When hexagonal Nb3CN2 (#189) is calculated with r²SCAN+D3(BJ)-ATM, the D(E) averaged from about 0.2 eV below to about 0.2 eV above E_F is 0.426 states/eV per atom.